When the neutral carbon vacancy (VC) in Zr2PbC MAX phase (32-atom cell, from the pure elements) is calculated with HSE06 hybrid DFT (remark: doubtful: it includes the strain energy of another functional's geometry), the defect formation energy is 3.39 eV.